Calculated properties

formula  system  method  remark  distance from Ce to C (the 4 nearest C) [Å]  stretching force constant between Ce and C (the 4 nearest C) [eV/Å²]
diamond (carbon)  Ce on a lattice site, charge state q = 0  PBEsol  from a small supercell, whose images affect the defect strongly  1.99  23.9